TaZrTe2S2 (P2/m, monoclinic) was studied in r2SCAN+rVV10 (remark: doubtful: it includes the strain energy of another functional's geometry), where its energy of mixing from TaZrS4 and TaZrTe4 in the P2/m structure equals 25.97 meV/atom.

TaZrTe3S (Pm, monoclinic) was studied in r2SCAN+rVV10 (remark: doubtful: it includes the strain energy of another functional's geometry), where its energy of mixing from TaZrS4 and TaZrTe4 in the P2/m structure equals 23.81 meV/atom.